Computed values

Within MACE-MPA-0 (machine-learned potential), neutral S on the Se site in ordered ZnS0.5Se0.5 in P-4m2 (32 atoms per supercell, pure elements as reference) is found to have a defect formation energy of -0.19 eV.

Within GGA-PBE, neutral Mg on the Si site in chalcopyrite magnesium silicon nitride (32 atoms per supercell, pure elements as reference) (remark: doubtful: it includes the strain energy of another functional's geometry) is found to have a defect formation energy of 6.18 eV.

Neutral Ti on the Nb site in TiNbC2 (titanium niobium carbide) in R-3m (28 atoms per supercell, pure elements as reference) was studied in r²SCAN, where its defect formation energy equals -0.72 eV.

A neutral interstitial H atom in ordered Hf0.8Ti0.2S2 in P-1 (30 atoms per supercell, pure elements as reference) was studied in MACE-MPA-0 (machine-learned potential) (remark: doubtful: it includes the strain energy of another functional's geometry), where its defect formation energy equals 0.14 eV.

Within r²SCAN, a neutral C interstitial in YCBr in C2/m (24-atom cell, from the pure elements) (remark: doubtful: it includes the strain energy of another functional's geometry) is found to have a defect formation energy of 1.97 eV.

Within GGA-PBE, neutral Ta on the Mo site in TaMoN2 (tantalum molybdenum nitride) in Pmm2 (32 atoms per supercell, pure elements as reference) is found to have a defect formation energy of -1.56 eV.

A neutral B vacancy (site 5 of 5) in AlB5N3P3 in Cm (36 atoms per supercell, pure elements as reference) was studied in r²SCAN+D3(BJ) (remark: doubtful: it includes the strain energy of another functional's geometry), where its defect formation energy equals 1.78 eV.

A neutral Co vacancy in Heusler MnCo2Ge (32 atoms per supercell, pure elements as reference) was studied in GGA-PBE, where its defect formation energy equals 0.76 eV.

Within r²SCAN+D3(BJ), a neutral S vacancy (site 1 of 3) in ordered BiSbS1.5Te1.5 in Cm (30 atoms per supercell, pure elements as reference) is found to have a defect formation energy of 2.07 eV.

A neutral Ge vacancy (site 2 of 2) in Ge2SbGaTe5 in P3m1 (36 atoms per supercell, pure elements as reference) was studied in rev-vdW-DF2, where its defect formation energy equals 0.44 eV.

Within LAK, a neutral interstitial O atom in CaCl2 (calcium dichloride) in Fm-3m (Cl-rich environment, 24 atoms per supercell) (remark: doubtful: it includes the strain energy of another functional's geometry) is found to have a defect formation energy of 0.90 eV.

Within r²SCAN+rVV10, a neutral interstitial F atom in TiSn2Se6 (titanium tin selenide) in P-3m1 (36 atoms per supercell, pure elements as reference) (remark: doubtful: it includes the strain energy of another functional's geometry) is found to have a defect formation energy of -1.38 eV.

Within LAK, a neutral S vacancy in ordered AlTe0.25Se0.5S0.25 in P3m1 (32 atoms per supercell, pure elements as reference) (remark: doubtful: it includes the strain energy of another functional's geometry) is found to have a defect formation energy of 4.41 eV.

A neutral Ta vacancy in Zr2TaCo2Si3 (zirconium tantalum cobalt silicide) in Cmc21 (48 atoms per supercell, pure elements as reference) was studied in PET-OMAD-S (machine-learned potential), where its defect formation energy equals 3.11 eV.

A neutral Sr vacancy (12-fold site) in Ba3Sr3GaBiO2 in P-4m2 (30 atoms per supercell, pure elements as reference) was studied in r²SCAN (remark: doubtful: it includes the strain energy of another functional's geometry), where its defect formation energy equals 0.46 eV.

A neutral Ta vacancy (site 1 of 3) in TaNbP2 in Cm (36-atom cell, from the pure elements) was studied in PET-OMAD-S (machine-learned potential), where its defect formation energy equals 3.57 eV.

Within GGA-PBE, neutral Al on the Co site in Nb-Co-Al compound NbCo2Al in P4/mmm (32 atoms per supercell, pure elements as reference) is found to have a defect formation energy of 0.40 eV.

Neutral Mg on the Zn site in ordered Mg0.25Zn0.75O in Pm-3m (32 atoms per supercell, pure elements as reference) was studied in GGA-PBE, where its defect formation energy equals -2.89 eV.

Within r²SCAN, neutral As on the B site in GaBPAs in P3m1 (36 atoms per supercell, pure elements as reference) is found to have a defect formation energy of 0.86 eV.

Neutral Ti on the Al site (next to 8 Al, 2 Ti and 2 W) in Ti-W-Al compound TiWAl6 in C2/m (24 atoms per supercell, pure elements as reference) was studied in MACE-MPA-0 (machine-learned potential), where its defect formation energy equals 0.34 eV.

Within BLYP, a neutral W vacancy in tetragonal tungstia in P4/nmm (O-rich environment, 32 atoms per supercell) (remark: doubtful: it includes the strain energy of another functional's geometry) is found to have a defect formation energy of 9.28 eV.

Within PBE+D3, neutral Mg on the Ga site (4-fold site) in ordered MgGa1.5Al0.5O4 in Cm (28 atoms per supercell, pure elements as reference) (remark: doubtful: it includes the strain energy of another functional's geometry) is found to have a defect formation energy of 0.15 eV.

A neutral N interstitial in theta-TaN in P-6m2 (36-atom cell, N-rich) was studied in GGA-PBE (remark: doubtful: it includes the strain energy of another functional's geometry), where its defect formation energy equals 4.76 eV.

Within PET-OMat-S (machine-learned potential), a neutral As vacancy in InAs (indium monoarsenide) (As-rich environment, 32 atoms per supercell) is found to have a defect formation energy of 2.18 eV.

Neutral Al on the Ga site in ordered AlIn0.5Ga0.5O3 in R3 (40 atoms per supercell, pure elements as reference) was studied in LAK (remark: doubtful: it includes the strain energy of another functional's geometry), where its defect formation energy equals -2.77 eV.

Within GGA-PBEsol, neutral Ge on the C site (site 2 of 5) in GeSi5C5Sn in P3m1 (36 atoms per supercell, pure elements as reference) is found to have a defect formation energy of 1.72 eV.

Within GGA-PBE, a neutral Ni vacancy (8-fold site) in Ni3Al4 in P-1 (35-atom cell, Al-rich) is found to have a defect formation energy of 0.48 eV.

Within PET-OMat-S+D3(BJ) (machine-learned potential), a neutral Zr vacancy in ordered Zr0.5Ti0.5S2 in P-3m1 (24 atoms per supercell, pure elements as reference) is found to have a defect formation energy of 8.90 eV.

Within MACE-MPA-0 (machine-learned potential), a neutral Sc vacancy in Y-Sc-Fe compound YScFe4 in F-43m (24 atoms per supercell, pure elements as reference) is found to have a defect formation energy of 2.30 eV.

Within GGA-PBEsol, a neutral S vacancy in LiSbS2 in C2/c (32 atoms per supercell, pure elements as reference) is found to have a defect formation energy of 1.57 eV.

A neutral Ta vacancy in WTaS4 in P-3m1 (48-atom cell, from the pure elements) was studied in r²SCAN (remark: doubtful: it includes the strain energy of another functional's geometry), where its defect formation energy equals 5.59 eV.

A neutral Zr-on-Hf antisite in HfZrCO in R3m (28-atom cell, from the pure elements) was studied in GGA-PBEsol, where its defect formation energy equals -0.14 eV.